DFT results

Crystal & Symmetry & Theory & Result \\
\hline
Mn$_5$Si & #12 & r2SCAN & states at the Fermi level per eV per atom of its element (Mn 3d) 0.53; states at the Fermi level per eV per atom of its element (Si 3p) 0.16 \\
SrLaPd$_4$In$_2$ & #187 & r2SCAN & states at the Fermi level per eV per atom of its element (Sr 4d) 0.37; states at the Fermi level per eV per atom of its element (La 5d) 0.68; states at the Fermi level per eV per atom of its element (La 4f) 0.062; states at the Fermi level per eV per atom of its element (Pd 4d) 0.17; states at the Fermi level per eV per atom of its element (In 5s) 0.053; states at the Fermi level per eV per atom of its element (In 5p) 0.59 \\
LaY$_2$ScS$_4$ & #10 & r2SCAN & states at the Fermi level per eV per atom of its element (La 5d) 0.70; states at the Fermi level per eV per atom of its element (La 4f) 0.22; states at the Fermi level per eV per atom of its element (Y 4d) 0.71; states at the Fermi level per eV per atom of its element (Sc 3d) 1.22; states at the Fermi level per eV per atom of its element (S 3p) 0.073 \\
Hf2Pd3Cu3 & R32 & r2SCAN & states at the Fermi level per eV per atom of its element (Hf 5d) 0.87; states at the Fermi level per eV per atom of its element (Pd 4d) 0.20; states at the Fermi level per eV per atom of its element (Cu 3d) 0.093 \\
NbW$_2$MoS$_8$ & #25 & r2SCAN+rVV10 & states at the Fermi level per eV per atom of its element (Nb 4d) 0.86; states at the Fermi level per eV per atom of its element (W 5d) 0.40; states at the Fermi level per eV per atom of its element (Mo 4d) 0.096; states at the Fermi level per eV per atom of its element (S 3p) 0.082 \\
RbK2SnSb3 & Cm & r2SCAN+rVV10 & states at the Fermi level per eV per atom of its element (Sn 5s) 0.002; states at the Fermi level per eV per atom of its element (Sn 5p) 0.010; states at the Fermi level per eV per atom of its element (Sb 5s) 0.003; states at the Fermi level per eV per atom of its element (Sb 5p) 0.025 \\
Sc$_6$GaTe$_3$S$_2$ & #12 & r2SCAN & states at the Fermi level per eV per atom of its element (Sc 3d) 0.81; states at the Fermi level per eV per atom of its element (Ga 4s) 0.006; states at the Fermi level per eV per atom of its element (Ga 4p) 0.17; states at the Fermi level per eV per atom of its element (Te 5s) 0.005; states at the Fermi level per eV per atom of its element (Te 5p) 0.085; states at the Fermi level per eV per atom of its element (S 3p) 0.039 \\
Ir$_6$Ga$_5$Al & #71 & r2SCAN & states at the Fermi level per eV per atom of its element (Ir 5d) 0.37; states at the Fermi level per eV per atom of its element (Ga 4s) 0.058; states at the Fermi level per eV per atom of its element (Ga 4p) 0.081; states at the Fermi level per eV per atom of its element (Al 3p) 0.072 \\
Ba$_2$UTiS$_6$ & #12 & r2SCAN+rVV10 & states at the Fermi level per eV per atom of its element (Ba 5d) 0.039; states at the Fermi level per eV per atom of its element (U 6d) 0.20; states at the Fermi level per eV per atom of its element (U 5f) 1.23; states at the Fermi level per eV per atom of its element (Ti 3d) 1.65; states at the Fermi level per eV per atom of its element (S 3p) 0.037 \\
Ca2LaPtO6 & P21/c & r2SCAN & states at the Fermi level per eV per atom of its element (Ca 3d) 0.047; states at the Fermi level per eV per atom of its element (La 5d) 0.033; states at the Fermi level per eV per atom of its element (La 4f) 0.035; states at the Fermi level per eV per atom of its element (Pt 5d) 1.26; states at the Fermi level per eV per atom of its element (O 2p) 0.30 \\
Zr$_5$O$_2$N & #15 & r2SCAN & states at the Fermi level per eV per atom of its element (Zr 4d) 0.56; states at the Fermi level per eV per atom of its element (O 2p) 0.084; states at the Fermi level per eV per atom of its element (N 2p) 0.084 \\
Ni$_3$Ir & #12 & r2SCAN & states at the Fermi level per eV per atom of its element (Ni 3d) 0.99; states at the Fermi level per eV per atom of its element (Ir 5d) 0.87 \\
Ba$_2$Pd$_6$BSb & #166 & r2SCAN & states at the Fermi level per eV per atom of its element (Ba 5d) 0.37; states at the Fermi level per eV per atom of its element (Pd 4d) 0.28; states at the Fermi level per eV per atom of its element (B 2p) 0.49; states at the Fermi level per eV per atom of its element (Sb 5s) 0.042; states at the Fermi level per eV per atom of its element (Sb 5p) 0.62 \\
Co$_2$Te$_3$ & #167 & r2SCAN & states at the Fermi level per eV per atom of its element (Co 3d) 0.36; states at the Fermi level per eV per atom of its element (Te 5s) 0.016; states at the Fermi level per eV per atom of its element (Te 5p) 0.21 \\
SrNi2Zn & R-3m & r2SCAN & states at the Fermi level per eV per atom of its element (Sr 4d) 0.28; states at the Fermi level per eV per atom of its element (Ni 3d) 0.60; states at the Fermi level per eV per atom of its element (Zn 3d) 0.015 \\
CrMn$_2$Rh & #123 & r2SCAN & states at the Fermi level per eV per atom of its element (Cr 3d) 0.33; states at the Fermi level per eV per atom of its element (Mn 3d) 0.12; states at the Fermi level per eV per atom of its element (Rh 4d) 0.19 \\
YAuGa2 & Cmcm & r2SCAN & states at the Fermi level per eV per atom of its element (Y 4d) 0.58; states at the Fermi level per eV per atom of its element (Au 5d) 0.13; states at the Fermi level per eV per atom of its element (Ga 4s) 0.064; states at the Fermi level per eV per atom of its element (Ga 4p) 0.23 \\
Ta$_2$VRu$_3$ & #51 & r2SCAN & states at the Fermi level per eV per atom of its element (Ta 5d) 0.58; states at the Fermi level per eV per atom of its element (V 3d) 0.95; states at the Fermi level per eV per atom of its element (Ru 4d) 0.34 \\
Sr3IrSn3 & C2/m & r2SCAN & states at the Fermi level per eV per atom of its element (Sr 4d) 0.40; states at the Fermi level per eV per atom of its element (Ir 5d) 0.70; states at the Fermi level per eV per atom of its element (Sn 5s) 0.028; states at the Fermi level per eV per atom of its element (Sn 5p) 0.45 \\
NbCo$_2$Ru & #123 & r2SCAN & states at the Fermi level per eV per atom of its element (Nb 4d) 0.32; states at the Fermi level per eV per atom of its element (Co 3d) 0.49; states at the Fermi level per eV per atom of its element (Ru 4d) 0.71 \\
AgIn$_3$Sn & #69 & r2SCAN & states at the Fermi level per eV per atom of its element (Ag 4d) 0.060; states at the Fermi level per eV per atom of its element (In 5s) 0.13; states at the Fermi level per eV per atom of its element (In 5p) 0.33; states at the Fermi level per eV per atom of its element (Sn 5s) 0.10; states at the Fermi level per eV per atom of its element (Sn 5p) 0.38 \\
Sc$_{11}$Co$_4$Al$_9$ & #65 & r2SCAN & states at the Fermi level per eV per atom of its element (Sc 3d) 0.53; states at the Fermi level per eV per atom of its element (Co 3d) 0.46; states at the Fermi level per eV per atom of its element (Al 3p) 0.25 \\
BaPtAuBi$_2$ & #11 & r2SCAN+rVV10 & states at the Fermi level per eV per atom of its element (Ba 5d) 0.24; states at the Fermi level per eV per atom of its element (Pt 5d) 0.23; states at the Fermi level per eV per atom of its element (Au 5d) 0.081; states at the Fermi level per eV per atom of its element (Bi 6s) 0.030; states at the Fermi level per eV per atom of its element (Bi 6p) 0.38 \\
WNi3Rh & P21/m & r2SCAN & states at the Fermi level per eV per atom of its element (W 5d) 0.69; states at the Fermi level per eV per atom of its element (Ni 3d) 0.64; states at the Fermi level per eV per atom of its element (Rh 4d) 0.89 \\